## BaTiS3 in P3m1, on the lattice of BaHfS3
PBEsol results
mean nearest-neighbor separation: 2.603 Å
average Ti-site bond length (7 nearest neighbors): 2.644 Å